Calculated properties

## single Mo adatom on Ta-substituted Co(0001) (Ta in 1/4 of the top layer)
RPBE results
remark: not checked against measurements; the added element's arrangement is assumed
hopping diffusion barrier E_hop along the lowest-barrier direction: 1.180 eV
barrier for replacement of a surface-layer atom by the adatom (exchange process): 1.561 eV

## single Mo adatom on 1L-WS₂
rev-vdW-DF2 results
remark: the same calculation in r2SCAN+rVV10 missed its lab check on barriers; assumes that the spin changes freely along the path; functionals disagree on its spin
hopping diffusion barrier E_hop along the lowest-barrier direction: 0.376 eV

## isolated Cu(ads) on biaxially strained Ru(0001) (ε = −1.5%, compressive)
r²SCAN+rVV10 results
remark: not checked against measurements; the program warned about an electronic state
hopping diffusion barrier E_hop along the lowest-barrier direction: 0.114 eV

## single tungsten adatom on a bare GaN(10-10) surface
GGA-PBEsol results
remark: the same calculation in r2SCAN+rVV10 missed its lab check on barriers; the adatom is metastable, as it's lower once it enters or rearranges the surface; it may sink or react before it hops; assumes that the spin changes freely along the path; functionals disagree on its spin
hopping diffusion barrier E_hop along the lowest-barrier direction: 1.531 eV
surface migration energy by the hopping mechanism, second easiest direction: 3.691 eV

## a single Ir adatom on one layer of pseudomorphic Ir on Rh(111)
GGA-PBEsol results
remark: not checked against measurements; the added element's arrangement is assumed
hopping diffusion barrier E_hop along the lowest-barrier direction: 0.357 eV

## single manganese adatom on a bare TiN(100) surface
RPBE results
remark: the same calculation in r2SCAN+rVV10 missed its lab check on barriers; the program warned about an electronic state
hopping diffusion barrier E_hop along the lowest-barrier direction: 0.218 eV

## Cu/Mo(2 ML)/Ta(110) (single adatom, pseudomorphic film)
GGA-PBEsol results
remark: not checked against measurements; the added element's arrangement is assumed
hopping diffusion barrier E_hop along the lowest-barrier direction: 0.327 eV

## a single Cu adatom on bare rutile TiO2(110)
HSE06//r²SCAN+rVV10 results
remark: the same calculation in r2SCAN+rVV10 missed its lab check on barriers; the program warned about an electronic state; may depend on the cell and k-mesh; depends on the slab's thickness
hopping diffusion barrier E_hop along the lowest-barrier direction: 0.497 eV
surface migration energy by the hopping mechanism, second easiest direction: 1.140 eV

## one Ru atom adsorbed on W(110) containing 25 at.% Ru in the topmost layer
GGA-PBEsol results
remark: not checked against measurements; the added element's arrangement is assumed
hopping diffusion barrier E_hop along the lowest-barrier direction: 0.981 eV

## Ir/Ge(100)-p(2×2) (single adatom, clean surface with buckled dimers)
HSE06//r²SCAN+rVV10 results
remark: the same calculation in r2SCAN+rVV10 missed its lab check on barriers; the adatom is metastable, as it's lower once it enters or rearranges the surface; it may sink or react before it hops
hopping diffusion barrier E_hop along the lowest-barrier direction: 0.861 eV
surface migration energy by the hopping mechanism, second easiest direction: 1.362 eV

## single Mo adatom on a pseudomorphic Pd monolayer on Mo(110)
GGA-PBEsol results
remark: not checked against measurements; functionals disagree on its spin; the added element's arrangement is assumed
hopping diffusion barrier E_hop along the lowest-barrier direction: 0.689 eV
barrier for replacement of a surface-layer atom by the adatom (exchange process): 0.326 eV

## single Co adatom on Mn-substituted Cu(100) (Mn in 1/4 of the top layer)
r²SCAN+rVV10 results
remark: not checked against measurements; the added element's arrangement is assumed
hopping diffusion barrier E_hop along the lowest-barrier direction: 0.701 eV
barrier for replacement of a surface-layer atom by the adatom (exchange process): 0.985 eV

## single Ir adatom on bare CoSi2(111), ending in a Si-Co-Si trilayer
RPBE results
remark: the same calculation in r2SCAN+rVV10 missed its lab check on barriers
hopping diffusion barrier E_hop along the lowest-barrier direction: 2.088 eV

## one Ir adatom on Ir(111) with substitutional Pd at x = 0.25 in the first atomic layer
r²SCAN+rVV10 results
remark: not checked against measurements; the added element's arrangement is assumed
hopping diffusion barrier E_hop along the lowest-barrier direction: 1.274 eV
barrier for replacement of a surface-layer atom by the adatom (exchange process): 1.467 eV

## isolated Ru adatom on the clean (010) surface of NiSi (space group Pnma, shortest axis b)
r²SCAN+rVV10 results
remark: this method missed its lab check on barriers; probably depends on the cell's size; the thin slab distorts; the surface is metastable, as it has a lower form
hopping diffusion barrier E_hop along the lowest-barrier direction: 1.889 eV
surface migration energy by the hopping mechanism, second easiest direction: 3.311 eV

## isolated Cu(ads) on biaxially strained Au(111) (ε = −3%, compressive)
GGA-PBEsol results
remark: not checked against measurements
hopping diffusion barrier E_hop along the lowest-barrier direction: 0.093 eV

## single rhodium adatom on a bare TiC(100) surface
RPBE results
remark: the same calculation in r2SCAN+rVV10 missed its lab check on barriers
hopping diffusion barrier E_hop along the lowest-barrier direction: 0.223 eV

## Ni/graphene (single adatom)
GGA-PBEsol results
remark: the same calculation in r2SCAN+rVV10 missed its lab check on barriers
hopping diffusion barrier E_hop along the lowest-barrier direction: 0.369 eV

## isolated Al atom on Cl–Si(111) with one Cl bonded to every outermost Si atom
HSE06//r²SCAN+rVV10 results
remark: the same calculation in r2SCAN+rVV10 missed its lab check on barriers; the program warned about an electronic state; may depend on the cell and k-mesh
hopping diffusion barrier E_hop along the lowest-barrier direction: 0.143 eV

## a single Rh adatom on monolayer MoS2
r²SCAN+rVV10 results
remark: this method missed its lab check on barriers
hopping diffusion barrier E_hop along the lowest-barrier direction: 0.774 eV

## Pd self-adatom on Pd(100)
r²SCAN+rVV10 results
remark: this method missed its lab check on barriers; the slab's magnetism may be an artefact
hopping diffusion barrier E_hop along the lowest-barrier direction: 0.818 eV
barrier for replacement of a surface-layer atom by the adatom (exchange process): 1.001 eV

## isolated Ru(ads) on biaxially strained Ti(0001) (ε = −1.5%, compressive)
r²SCAN+rVV10 results
remark: not checked against measurements
hopping diffusion barrier E_hop along the lowest-barrier direction: 0.223 eV

## a single Al adatom on bare RuAl(110)
r²SCAN+rVV10 results
remark: this method missed its lab check on barriers; the program warned about an electronic state; the slab's magnetism may be an artefact
hopping diffusion barrier E_hop along the lowest-barrier direction: 0.852 eV
surface migration energy by the hopping mechanism, second easiest direction: 1.048 eV

## a single Cl adatom on monolayer WSe2
HSE06//r²SCAN+rVV10 results
remark: the same calculation in r2SCAN+rVV10 missed its lab check on barriers
hopping diffusion barrier E_hop along the lowest-barrier direction: 0.230 eV